Simulation summary

a Si dangling bond (backed by two Si and one O) near the interface of HfO2/SiO2 on Si(001), 0.6 Å into the Si from interface 1, the upper (001) face of Si against SiO2 / HSE06 (remark: one site in one model; one charge is only metastable; this method failed its lab check) / Fermi energy relative to the Si VBM at which charge states 0 and -1 are equally stable 1.35 eV
vacant Si site near the SiO2/Si(001) interface (structural model 3), 8.8 Å on the Si side of interface 2, site bonded to 4 Si atoms / TASK (remark: one site in one model; a nearby site is lower; a lower state of another sort isn't counted; the defect moves or rebonds away from this site; the carrier is trapped on other atoms nearby; the same calculation in HSE06 missed its lab check) / Fermi energy relative to the Si VBM at which charge states -1 and -2 are equally stable 0.91 eV
Si vacancy near the HfO2/Si(001) interface, 0.3 Å into the Si from interface 1, the upper (001) face of Si against HfO2, at a site bonded to 2 O + 2 Si / TASK (remark: one site in one model; includes a wider rearrangement of the stack; not converged with the cell's size; the same calculation in HSE06 missed its lab check) / Fermi energy relative to the Si VBM at which charge states 0 and -2 are equally stable 0.85 eV
O vacancy with added H near the Si4O5N2/Si(001) interface, in the amorphous Si4O5N2, 0.3 Å away from interface 1 / HISS (remark: one site in one model; the same calculation in HSE06 missed its lab check) / Fermi energy relative to the Si VBM at which charge states +1 and 0 are equally stable 0.86 eV
Si vacancy near the Si3N4/Si(001) interface, 9.3 Å on the Si side of interface 2, site bonded to 4 Si atoms / HSE06 (remark: one site in one model; a nearby site is lower; a lower state of another sort isn't counted; this method missed its lab check) / Fermi energy relative to the Si VBM at which charge states +2 and +1 are equally stable 0.00 eV / (+2/+1) charge transition level below the CBM of Si 1.12 eV / thermodynamic charge-state transition energy (+2/+1) measured from the valence band top of amorphous Si3N4 1.37 eV / E_CBM(a-Si3N4) − ε(+2/+1) 3.07 eV / Fermi energy relative to the Si VBM at which charge states +1 and 0 are equally stable 0.13 eV / (+1/0) charge transition level below the CBM of Si 1.00 eV